First-principles data

Ir(EtCp)(cod) adsorbed on Ir(211), cod: 1,5-cyclooctadiene; detailed balance with unit sticking on r²SCAN+rVV10//rev-vdW-DF2 (remark: the same calculation in rev-vdW-DF2 missed its lab check on binding energies); log10(k_des/s⁻¹) at 200 °C: -34.9; log10(k_des/s⁻¹) at 300 °C: -25.3; log10(k_des/s⁻¹) at 400 °C: -18.5
Ru(dmpd)2 adsorbed on Ru(0001), dmpd: 2,4-dimethylpentadienyl; detailed balance with unit sticking on r²SCAN+rVV10//rev-vdW-DF2 (remark: the same calculation in rev-vdW-DF2 missed its lab check on binding energies); log10(k_des/s⁻¹) at 200 °C: 1.2; log10(k_des/s⁻¹) at 300 °C: 4.1; log10(k_des/s⁻¹) at 400 °C: 6.1
CH3NH2 adsorbate on Al3Ti(110), Al-terminated; detailed balance with unit sticking on r²SCAN+rVV10//rev-vdW-DF2 (remark: the same calculation in rev-vdW-DF2 missed its lab check on binding energies); log10(k_des/s⁻¹) at 200 °C: 5.2; log10(k_des/s⁻¹) at 300 °C: 7.1; log10(k_des/s⁻¹) at 400 °C: 8.4
NiCl2 adsorbed on Si-terminated NiSi2(111); detailed balance with unit sticking on r²SCAN+rVV10//rev-vdW-DF2 (remark: the same calculation in rev-vdW-DF2 missed its lab check on binding energies); log10(k_des/s⁻¹) at 200 °C: -12.3; log10(k_des/s⁻¹) at 300 °C: -7.3; log10(k_des/s⁻¹) at 400 °C: -3.9
atomic F adsorbed on Mo(110); detailed balance with unit sticking on rev-vdW-DF2 (remark: this method missed its lab check on binding energies); log10(k_des/s⁻¹) at 200 °C: -40.1; log10(k_des/s⁻¹) at 300 °C: -30.6; log10(k_des/s⁻¹) at 400 °C: -23.9
SiClI3 adsorbate on Ru/Si-terminated RuSi(110) in the CsCl structure; detailed balance with unit sticking on rev-vdW-DF2 (remark: this method missed its lab check on binding energies; some starts fell apart, so it may be short-lived); log10(k_des/s⁻¹) at 200 °C: 4.8; log10(k_des/s⁻¹) at 300 °C: 6.9; log10(k_des/s⁻¹) at 400 °C: 8.3
HCN adsorbate on RuAl(100), Al-terminated; detailed balance with unit sticking on optB88-vdW//rev-vdW-DF2 (remark: the same calculation in rev-vdW-DF2 missed its lab check on binding energies); log10(k_des/s⁻¹) at 200 °C: 1.8; log10(k_des/s⁻¹) at 300 °C: 4.5; log10(k_des/s⁻¹) at 400 °C: 6.4
Co(Me-amd)2 adsorbed on Co/Si-terminated CoSi(100), Me-amd: N,N'-dimethylacetamidinate; detailed balance with unit sticking on r²SCAN+rVV10//rev-vdW-DF2 (remark: the same calculation in rev-vdW-DF2 missed its lab check on binding energies; the energy of spin polarization is rev-vdW-DF2's; may be bound too weakly, as this method favours another spin; the slab's lower magnetic state isn't used); log10(k_des/s⁻¹) at 200 °C: -28.3; log10(k_des/s⁻¹) at 300 °C: -19.2; log10(k_des/s⁻¹) at 400 °C: -12.9
adsorbed SiI4 on the Ni-terminated (100) surface of δ-Ni2Si (axis convention b < a < c); detailed balance with unit sticking on r²SCAN+rVV10//rev-vdW-DF2 (remark: the same calculation in rev-vdW-DF2 missed its lab check on binding energies; some starts fell apart, so it may be short-lived); log10(k_des/s⁻¹) at 200 °C: -5.1; log10(k_des/s⁻¹) at 300 °C: -1.3; log10(k_des/s⁻¹) at 400 °C: 1.3
AlBr2I adsorbate on the Al/Sc-terminated Al3Sc(111) facet; detailed balance with unit sticking on rev-vdW-DF2 (remark: this method missed its lab check on binding energies; some starts fell apart, so it may be short-lived); log10(k_des/s⁻¹) at 200 °C: -6.3; log10(k_des/s⁻¹) at 300 °C: -2.3; log10(k_des/s⁻¹) at 400 °C: 0.5
SiO adsorbate on Al3Ta(110), Al-terminated; detailed balance with unit sticking on optB88-vdW//rev-vdW-DF2 (remark: the same calculation in rev-vdW-DF2 missed its lab check on binding energies); log10(k_des/s⁻¹) at 200 °C: -5.7; log10(k_des/s⁻¹) at 300 °C: -1.8; log10(k_des/s⁻¹) at 400 °C: 0.8
BCl3 adsorbed on W(110); detailed balance with unit sticking on RPBE//rev-vdW-DF2 (remark: the same calculation in rev-vdW-DF2 missed its lab check on binding energies); log10(k_des/s⁻¹) at 200 °C: 7.8; log10(k_des/s⁻¹) at 300 °C: 9.3; log10(k_des/s⁻¹) at 400 °C: 10.3
surface-bound SiH3N(CH3)2 on (10-11)-oriented hexagonal MoSi2 with silicon termination; detailed balance with unit sticking on rev-vdW-DF2 (remark: this method missed its lab check on binding energies); log10(k_des/s⁻¹) at 200 °C: 10.7; log10(k_des/s⁻¹) at 300 °C: 11.8; log10(k_des/s⁻¹) at 400 °C: 12.6
Al(hfac)I2 adsorbed on Al-terminated θ-CuAl2(001), hfac: hexafluoroacetylacetonate; detailed balance with unit sticking on optB88-vdW//rev-vdW-DF2 (remark: the same calculation in rev-vdW-DF2 missed its lab check on binding energies; an adsorbate has partly split; some starts fell apart, so it may be short-lived); log10(k_des/s⁻¹) at 200 °C: -15.2; log10(k_des/s⁻¹) at 300 °C: -9.3; log10(k_des/s⁻¹) at 400 °C: -5.1
Co(Me-amd)2 adsorbed on Si-terminated CoSi2(111), Me-amd: N,N'-dimethylacetamidinate; detailed balance with unit sticking on RPBE//rev-vdW-DF2 (remark: the same calculation in rev-vdW-DF2 missed its lab check on binding energies); log10(k_des/s⁻¹) at 200 °C: 5.5; log10(k_des/s⁻¹) at 300 °C: 8.6; log10(k_des/s⁻¹) at 400 °C: 10.7
SiHF3 adsorbed on Si-terminated PtSi(011) (axes b < a < c); detailed balance with unit sticking on rev-vdW-DF2 (remark: this method missed its lab check on binding energies); log10(k_des/s⁻¹) at 200 °C: 13.3; log10(k_des/s⁻¹) at 300 °C: 13.5; log10(k_des/s⁻¹) at 400 °C: 13.6